DFT results

Pb2SnSTe2 (P-3m1), (11-20) surface, slab thickness = 8.8 Å by revTPSS → ionization potential 4.43 eV